{"formula": "LaPdIn2", "sg": "Cmcm", "case": "(001) surface, 11.2 Å film", "xc": "GGA-PBEsol", "surface formation energy [J m⁻²]": 1.16}
{"formula": "orthorhombic Ta₂Pd", "sg": "Fmmm", "case": "neutral Ta-on-Pd antisite (TaPd), 27-atom supercell, Ta-rich conditions", "xc": "HSE", "remark": "doubtful: it includes the strain energy of another functional's geometry", "ΔE_f [eV]": 1.02}
{"formula": "Hf4SSe4Te3", "sg": "P1", "case": "Zr substituting for Hf (next to 2 Se and 4 Te), 1 in 8", "xc": "HSE06+D3(BJ)", "density of states N(E) averaged over approximately E_F ± 0.4 eV [states/eV per atom]": 0.135}
{"formula": "orthorhombic LaFeAl₄", "sg": "Pmma", "case": "(001) surface, 13.8 Å slab", "xc": "SevenNet-l3i5 (machine-learned potential)", "surface formation energy [J m⁻²]": 0.82}
{"formula": "tetragonal La₂PtN₂", "sg": "I4/mmm", "case": "substitutional P impurity at the N site (PN), 1 of 10 replaced", "xc": "GGA-PBEsol", "energy of substitution [eV]": 1.05}
{"formula": "RhPSe", "sg": "P213", "case": "(001) surface, 11.6 Å film", "xc": "GGA-PBEsol", "valence band maximum below the vacuum level [eV]": 5.04}
{"formula": "GdMnGe2O7", "sg": "Cmme", "xc": "GGA-PBEsol", "unit-cell parameter a [Å]": 7.836, "unit-cell parameter b [Å]": 13.39, "cell parameter along the c axis [Å]": 4.759}
{"formula": "tetragonal La₂Ni₄InGa₃", "sg": "P-4m2", "case": "neutral Ga-on-Ni antisite (GaNi) (site 2 of 3), 30 atoms/cell", "xc": "DFT-LDA", "density of states N(E) averaged over approximately E_F ± 0.4 eV [states/eV per atom]": 0.734}
{"formula": "tetragonal ScTa₂Al₄", "sg": "I4/mmm", "case": "substitutional Hf impurity at the Ta site (HfTa), 1 of 8 replaced", "xc": "r2SCAN-L", "remark": "doubtful: it includes the strain energy of another functional's geometry", "energy of substitution [eV]": 0.18}
{"formula": "RhPt3", "sg": "Pm-3m", "case": "(111) surface, 6.7 Å film", "xc": "GGA-PBEsol", "density of states N(E) averaged over approximately E_F ± 0.2 eV [states/eV per atom]": 2.238}
{"formula": "In3TiGa5Sb9", "sg": "Cc", "case": "far pair", "xc": "PBE0", "remark": "doubtful: it includes the strain energy of another functional's geometry", "pair interaction energy E_int (negative values indicate attraction) [eV]": -0.016}
{"formula": "rhombohedral CaY₃Al₈", "sg": "R3m", "case": "substitutional Ga impurity at the Al site (GaAl) (site 3 of 4), 1 of 32 replaced", "xc": "GGA-PBEsol", "density of states N(E) averaged over approximately E_F ± 0.4 eV [states/eV per atom]": 0.540}
{"formula": "orthorhombic Ti₃GaC", "sg": "Cmmm", "case": "neutral native Ti interstitial (Tiᵢ), 30-atom cell, μ_i = μ_i(pure element)", "xc": "r²SCAN", "ΔE_f [eV]": 2.42}
{"formula": "HfZr3Sb2P2", "sg": "P3m1", "xc": "r²SCAN", "lowest optical phonon frequency at Γ (imaginary shown as negative) [1/cm]": 86.88}
{"formula": "tetragonal Zr₄Nb₄Ni", "sg": "I4/mmm", "xc": "r²SCAN", "density of states N(E) averaged over approximately E_F ± 0.4 eV [states/eV per atom]": 1.221}
{"formula": "BaSrTa2O7", "sg": "Immm", "case": "N substituting for O (site 4 of 5), 1 in 28", "xc": "GGA-PBEsol", "M_tot per cell [μ_B]": 1, "maximum atom-resolved spin moment [μ_B]": 0.549}